{"compound": "SnRb2Cl2F2", "space_group": "Pnma, orthorhombic", "method": "r2SCAN+rVV10", "net spin moment [Bohr magnetons per atom]": 0.00}
{"compound": "Zn3BeSe4", "space_group": "I-42m", "method": "r2SCAN+rVV10", "net spin moment [Bohr magnetons per atom]": 0.00}
{"compound": "Be3Cu12Si4", "space_group": "I-43d, cubic", "method": "r2SCAN meta-GGA", "net spin moment [Bohr magnetons per atom]": 0.00}
{"compound": "Al7Re4Ge", "space_group": "P4mm, tetragonal", "method": "r2SCAN meta-GGA", "net spin moment [Bohr magnetons per atom]": 0.19}
{"compound": "CrLi2O3", "space_group": "Cmc21, orthorhombic", "method": "r2SCAN+U", "net spin moment [Bohr magnetons per atom]": 0.33}
{"compound": "BiTcNbLi", "space_group": "F-43m, cubic", "method": "HSE06 hybrid DFT", "net spin moment [Bohr magnetons per atom]": 0.00}
{"compound": "Al2Mg2C2S", "space_group": "R-3m, rhombohedral", "method": "HSE06+D3", "net spin moment [Bohr magnetons per atom]": 0.00}
{"compound": "NiCoTiScAs2", "space_group": "R3m, rhombohedral", "method": "r2SCAN meta-GGA", "net spin moment [Bohr magnetons per atom]": 0.00}
{"compound": "Ni2SrP2", "space_group": "I4/mmm, tetragonal", "method": "r2SCAN meta-GGA", "net spin moment [Bohr magnetons per atom]": 0.00}
{"compound": "SnK2Cl2F2", "space_group": "Pnma, orthorhombic", "method": "r2SCAN+rVV10", "net spin moment [Bohr magnetons per atom]": 0.00}
{"compound": "CsB2PO6", "space_group": "Pna21, orthorhombic", "method": "r2SCAN meta-GGA", "net spin moment [Bohr magnetons per atom]": 0.00}
{"compound": "V2SiO5", "space_group": "P-1, triclinic", "method": "r2SCAN+U", "net spin moment [Bohr magnetons per atom]": 0.00}
{"compound": "V2Ta6CaSr7O24", "space_group": "R32, rhombohedral", "method": "r2SCAN meta-GGA", "net spin moment [Bohr magnetons per atom]": 0.10}
{"compound": "Ta2HfN", "space_group": "P4/nmm, tetragonal", "method": "r2SCAN meta-GGA", "net spin moment [Bohr magnetons per atom]": 0.00}
{"compound": "Sn2Ge", "space_group": "I41/amd", "method": "r2SCAN meta-GGA", "net spin moment [Bohr magnetons per atom]": 0.00}
{"compound": "LuSe2", "space_group": "P4/nmm, tetragonal", "method": "vdW-DF-cx", "net spin moment [Bohr magnetons per atom]": 0.00}